rev-vdW-DF2 predicts that the migration of the cyclic ligand from Ir(cyclo[C(CHCH₃)CHCHCHCH])* onto the Al/Ir-terminated IrAl(110) surface, leaving a bare Ir adatom (remark: a much lower path may exist) has a TS Ir···C distance (bond cleavage) of 3.49 Å, a ν‡ (magnitude of the imaginary frequency, fixed slab) of 55 cm^-1, a Bader charge on the adsorbate in the transition state (net) of -1.82 e and a zero-point energy contribution to the forward activation barrier of -0.07 eV.
rev-vdW-DF2 predicts that the formation of IrCl(CO)* and CO* from IrCl(CO)₂* on the (111) facet of Ir already carrying 3.9 CO* per nm² (periodic surface cell of 1.03 square nanometres) (remark: the barrier may be too high, as the path starts above the reactants' lowest state) has a TS Ir···C distance (bond cleavage) of 2.35 Å, a ν‡ (magnitude of the imaginary frequency, fixed slab) of 191 cm^-1, a Bader charge on the adsorbate in the transition state (net) of -0.37 e and a zero-point energy contribution to the forward activation barrier of -0.05 eV.